Ba3AsPS8 [P3m1, trigonal]
functional: r2SCAN
lowest photon energy hν with α ≥ 10 μm⁻¹: 3.518 eV
R(589 nm): 18.30 %
refractive index at a wavelength of 589 nm: 2.495
absorption index k at 589 nm: 0.013
refractive index at a wavelength of 193 nm: 2.289
absorption index k at 193 nm: 1.679

BaNb7O9 [P4/mmm, tetragonal], silver-on-niobium substitution (site 3 of 3), 7.14% Ag doping
functional: HSE06
density of states within about 0.4 eV of the Fermi energy: 0.192 states/eV per atom

CaPdPtGe2 [I-4m2, tetragonal], neutral missing calcium atom, 25-atom simulation cell
functional: PBEsol
avg. 1NN radial relaxation around the defect (+ outward, − inward): 0.001 Å
maximum host-atom displacement: 0.064 Å

CsK3Au2Sb2 [Pm, monoclinic], neutral missing cesium atom, 32-atom simulation cell
functional: r2SCAN
avg. 1NN radial relaxation around the defect (+ outward, − inward): -0.147 Å
maximum host-atom displacement: 0.979 Å

VMo [Pm-3m], (110) surface, 8.6 Å film
functional: r²SCAN+rVV10
density of states within about 0.2 eV of the Fermi energy: 0.886 states/eV per atom

TiSn2Pt2Se10 [C2/m], sheet, 2 layers
functional: HISS
computed E_g^dir: 1.454 eV

Pb5Sn2Se6Te [P1], neutral Se vacancy (site 6 of 6), 28-atom cell
functional: HSE06
computed highest occupied to lowest unoccupied eigenvalue gap: 0.114 eV

InGa7As3Sb5 [Pm, monoclinic], neutral missing antimony atom (site 2 of 5), 32 atoms per supercell, pure elements as reference
functional: mBEEF
remark: doubtful: it includes the strain energy of another functional's geometry
defect formation enthalpy ΔH_f: 2.39 eV

Ti2AlN [P63/mmc], Bi substituting for Ti, 1 in 16
functional: N12
density of states within about 0.4 eV of the Fermi energy: 0.482 states/eV per atom

ordered PbSe0.5Te0.5 [C2/m, monoclinic], neutral selenium-on-lead antisite (site 1 of 2), 36 atoms per supercell, pure elements as reference
functional: PBEsol
remark: doubtful
defect formation enthalpy ΔH_f: 1.66 eV

SrO2 [Cmcm, orthorhombic]
functional: r2SCAN
ΔH_f: -2.04 eV atom⁻¹
experiment: SrO2 (I4/mmm): formation enthalpy = -156.4 kcal/mol, or -2.261 eV/atom (single crystal, 298 K)

NbMoS2Se2 [C2/m], sheet, 2 layers
functional: HSE06+D3(BJ)
density of states within about 0.2 eV of the Fermi energy: 0.319 states/eV per atom

weberite-type MgAg2InF7, mercury-on-indium substitution, sublattice concentration 1/4
functional: r2SCAN
substitutional energy: 5.14 eV

TaW2MoSe8 [P-6m2], neutral Mo-on-W antisite, 36-atom cell
functional: r²SCAN+rVV10
avg. 1NN radial relaxation around the defect (+ outward, − inward): 0.001 Å
maximum host-atom displacement: 0.005 Å

Sn2Ge3SeTe4(11-20) surface [R3m, rhombohedral], 4.3-Å-thick slab
functional: r²SCAN+rVV10
remark: doubtful: it includes the strain energy of another functional's geometry
specific surface energy: 0.32 J/m²

Ga5Al2As3Sb4 [Imm2, orthorhombic], neutral arsenic-on-antimony antisite (next to 1 Al and 3 Ga), 28-atom simulation cell
functional: r2SCAN
avg. 1NN radial relaxation around the defect (+ outward, − inward): -0.140 Å
maximum host-atom displacement: 0.167 Å

TaTcIrAl(110) surface [F-43m, cubic], 10.9-Å-thick slab
functional: r2SCAN
vacuum work function: 4.68 eV

Au2Ag8Zn, (001) film, about 12 Å thick (on the ordered crystal's own axes)
functional: HSEsol
density of states within about 0.2 eV of the Fermi energy: 0.229 states/eV per atom

Co4PdSe8 [I-4m2], neutral Se-on-Co antisite, 26-atom cell, from the pure elements
functional: r²SCAN+rVV10
remark: doubtful: it includes the strain energy of another functional's geometry
defect formation enthalpy ΔH_f: 1.82 eV

Ta4TiC5(010) surface [Immm, orthorhombic], 8.8-Å-thick slab
functional: vdW-DF-C09
density of states within about 0.2 eV of the Fermi energy: 0.311 states/eV per atom

ZnSn2Bi(11-20) surface [R3m, rhombohedral], 6.5-Å-thick slab
functional: LDA
remark: doubtful: it includes the strain energy of another functional's geometry
specific surface energy: 0.56 J/m²

YPd5Si [P4/mmm, tetragonal], neutral missing silicon atom, 28 atoms per supercell, pure elements as reference
functional: LDA
remark: doubtful: it includes the strain energy of another functional's geometry
defect formation enthalpy ΔH_f: 4.85 eV

β-CuCNS [R3m, rhombohedral], iodine-on-sulfur substitution, sublattice concentration 1/8
functional: TASK
remark: doubtful
computed width of the largest electronic gap close to E_F: 1.908 eV
experiment: CuCNS (β, R3m): optical gap = 3.6 eV (p-type, absorption edge at 345 nm, diffuse reflectance)

LaPtCu4 [P-6m2, hexagonal], silver-on-platinum substitution, sublattice concentration 1/6
functional: LDA
density of states within about 0.4 eV of the Fermi energy: 0.496 states/eV per atom

post-perovskite CaIrO3(110) surface, 6.0-Å-thick slab
functional: PBEsol
average nearest-neighbor distance ⟨d_NN⟩: 1.966 Å
vertical distance between the film's topmost and bottommost nuclei: 5.262 Å
min. internuclear distance: 1.826 Å

RuPt2 [I4/mmm], (001) surface, 5.8 Å film
functional: HSE06
computed bandgap energy: 0.00 eV

PuIr2Si2(100) surface [P4/nmm, tetragonal], 4.1-Å-thick slab
functional: MACE-MPA-0 (machine-learned potential)
remark: not the ground state
specific surface energy: 1.52 J/m²

K4PbF6 [R-3c, rhombohedral], neutral missing potassium atom (8-fold site), 44-atom simulation cell
functional: LDA
remark: doubtful: the cell's symmetry or starting geometry may have kept it from a lower structure
maximum atom-resolved spin moment: 0.201 μ_B

ordered Mg0.5Cd0.5Te(11-20) surface [R3m, rhombohedral], 4.6-Å-thick slab
functional: PET-OMat-S (machine-learned potential)
specific surface energy: 0.21 J/m²

Pt4Pd4Bi(100) surface [I4/mmm, tetragonal], 12.7-Å-thick slab
functional: HSE06
density of states within about 0.2 eV of the Fermi energy: 0.632 states/eV per atom

Mn3Co [I4/mmm]
functional: PBEsol
remark: doubtful
elastic stiffness constant C13: 159.7 GPa
elastic stiffness constant C33: 365.5 GPa
elastic stiffness constant C44: 202.6 GPa
maximum atom-resolved spin moment: 1.713 μ_B
Poisson's ratio (Voigt–Reuss–Hill average): 0.225
polycrystalline longitudinal elastic wave velocity v_l: 6.962 km s⁻¹

SiBiTe3 [R-3, rhombohedral], two-dimensional structure, thickness 1 layer
functional: rVV10
hole effective mass (harmonic mean over directions): 0.798 mₑ